Computed values

At the r²SCAN+D4 level, BiBaO2Cl in No. 63 (under biaxial strain of +2% in the (001) plane) shows a hole eff. mass (directional harmonic avg.) of 2.954 m_0, a strain energy of 4.527 meV/atom and an average in-plane stress (tensile positive) of 1.585 GPa. According to PET-OMAD-S+D3(BJ) (machine-learned potential), Bi6Te5Se in No. 156 (under biaxial strain of -1% in the (0001) plane) has a strain energy of 0.816 meV/atom and an average in-plane stress (tensile positive) of -0.427 GPa.